With r²SCAN, we obtain for the Ag atom at the [1-100]-axis symmetric tilt grain boundary on the (11-24) plane of hcp Ru (replacing the least crowded ruthenium atom, one solute atom for every 0.65 nm²) (remark: this method missed its lab check) a segregation energy from a substitutional site in bulk Ru (negative if bound) of -1.25 eV.